surface-bound SiHF3 on (210)-oriented HfSi (silicon termination, axial lengths b < c < a) was studied in rev-vdW-DF2 (remark: some starts fell apart, so it may be short-lived), where its shortest interfacial Si–Hf bond, adsorbate Si to surface Hf equals 2.72 angstrom, its shortest interfacial H–Hf bond, adsorbate H to surface Hf equals 1.96 angstrom, its shortest interfacial F–Hf bond, adsorbate F to surface Hf equals 2.19 angstrom, its length of the longest F-Si bond within the adsorbed species equals 1.76 angstrom and its silicon–hydrogen bond length in the adsorbate equals 1.64 angstrom.